DFT results

Q: What does DFT-HSE06 give for orthorhombic Mo₃Pd₅ (Pmm2)?
A: The density of states N(E) averaged over approximately EF ± 0.2 eV is 0.472 states/eV per atom.

Task: estimate the WC result for orthorhombic V₂CrC₂ (Cmc2₁).
Answer: density of states N(E) averaged over approximately EF ± 0.2 eV 0.660 states/eV per atom

Q: What does DFT-HSE06 give for tetragonal Ti₄TaC₅ (I4/m) (at a pressure of 5 GPa)?
A: The density of states N(E) averaged over approximately EF ± 0.2 eV is 0.152 states/eV per atom.

Q: What does DFT-r2SCAN give for orthorhombic GeSiC (Ima2)?
A: The density of states N(E) averaged over approximately EF ± 0.2 eV is 0.366 states/eV per atom.

Q: What does DFT-r2SCAN give for tetragonal ScHfPb (P4/nmm)?
A: The density of states N(E) averaged over approximately EF ± 0.2 eV is 0.506 states/eV per atom.

Q: What does GW (G0W0 from PBEsol) give for cubic MnCo (Pm-3m) ([001] axis strained uniaxially by +4.5%)?
A: The density of states N(E) averaged over approximately EF ± 0.2 eV is 0.895 states/eV per atom and the spin polarisation in the vicinity of the Fermi level is 86.21 %.

Q: What does DFT-r2SCAN give for tetragonal Zr₈V (I4/mmm) (+3% (001) biaxial strain)?
A: The density of states N(E) averaged over approximately EF ± 0.2 eV is 1.478 states/eV per atom and the average in-plane normal stress (+ tensile, − compressive) is 3.629 GPa.

Task: estimate the DFT-PBEsol result for rhombohedral Co₂Fe₃Ni₂ (R3m).
Answer: density of states N(E) averaged over approximately EF ± 0.2 eV 1.403 states/eV per atom, spin polarisation in the vicinity of the Fermi level -12.49 % and maximum local spin moment 2.304 μB

Task: estimate the HISS result for cubic trinickel silicide (Ni₃Si) (Fm-3m) (keeping the Mn₃Si lattice).
Answer: density of states N(E) averaged over approximately EF ± 0.2 eV 0.518 states/eV per atom, spin polarisation in the vicinity of the Fermi level -40.48 % and maximum local spin moment 1.096 μB

Q: What does HSE06+D3(BJ) give for trigonal Ti₃S₃Se₂Te (P3m1)?
A: The density of states N(E) averaged over approximately EF ± 0.2 eV is 0.146 states/eV per atom.

Task: estimate the MS-PBEl result for tetragonal Hf₃Fe₂Cu (P4/mmm).
Answer: density of states N(E) averaged over approximately EF ± 0.2 eV 0.465 states/eV per atom

Q: What does DFT-PBEsol give for LaY2B6 (R-3m) (+3% biaxial strain in the (0001) plane, other dimensions held)?
A: The density of states N(E) averaged over approximately EF ± 0.2 eV is 0.434 states/eV per atom and the average in-plane normal stress (+ tensile, − compressive) is 7.302 GPa.

Q: What does PBEsol+SOC give for trigonal Bi₂STeH₂ (P-3m1)?
A: The density of states N(E) averaged over approximately EF ± 0.2 eV is 0.167 states/eV per atom.

Task: estimate the TM result for tetragonal Mo₂Rh₃ (I4/mmm).
Answer: density of states N(E) averaged over approximately EF ± 0.2 eV 1.175 states/eV per atom

Task: estimate the DFT-r2SCAN result for tetragonal MoZn (I4/mmm) (+1% (100) biaxial strain).
Answer: density of states N(E) averaged over approximately EF ± 0.2 eV 0.340 states/eV per atom, strain energy per atom 2.882 meV atom⁻¹ and average in-plane normal stress (+ tensile, − compressive) 3.071 GPa

Q: What does DFT (LDA) give for cubic lanthanum bismuthide (LaBi) (Pm-3m)?
A: The density of states N(E) averaged over approximately EF ± 0.2 eV is 0.977 states/eV per atom and the average Fermi velocity is 3.376 10⁵ m/s.

Q: What does WC give for rhombohedral Hf₂GaC (R3m) (at a pressure of 2 GPa) (remark: doubtful: the average over energy may be far from the value at the Fermi level itself, and can even change the other way)?
A: The density of states N(E) averaged over approximately EF ± 0.2 eV is 0.277 states/eV per atom.

Q: What does HSE12s give for rock-salt mercuric sulfide?
A: The density of states N(E) averaged over approximately EF ± 0.2 eV is 0.335 states/eV per atom and the average Fermi velocity is 4.713 10⁵ m/s.

Task: estimate the HSE06+D3(BJ) result for ZrTiTe4 (P2/m) (-1% uniaxial strain along [001]) (remark: doubtful).
Answer: density of states N(E) averaged over approximately EF ± 0.2 eV 0.199 states/eV per atom

Task: estimate the DFT-r2SCAN result for orthorhombic RuNi₃Cu₄ (Cmm2).
Answer: density of states N(E) averaged over approximately EF ± 0.2 eV 0.918 states/eV per atom, spin polarisation in the vicinity of the Fermi level -51.92 %, GH 70.00 GPa, VRH Young's modulus 187.0 GPa, maximum local spin moment 1.150 μB and Voigt-Reuss-Hill Poisson ratio ν_VRH 0.336

Task: estimate the vdW-DF2 result for monoclinic Ta₃Zr₂Fe₂ (C2/m) (-2.4% (001) biaxial strain).
Answer: density of states N(E) averaged over approximately EF ± 0.2 eV 0.810 states/eV per atom

Q: What does r²SCAN+rVV10 give for SrCaN4 (C2)?
A: The density of states N(E) averaged over approximately EF ± 0.2 eV is 0.431 states/eV per atom.

Q: What does DFT (LDA) give for trigonal SrLaZn₂Si₂ (P-3m1) (+1.5% (0001) biaxial strain)?
A: The density of states N(E) averaged over approximately EF ± 0.2 eV is 0.433 states/eV per atom.

Task: estimate the LDA+SOC result for HfTi4N5 (I4/mmm).
Answer: density of states N(E) averaged over approximately EF ± 0.2 eV 0.423 states/eV per atom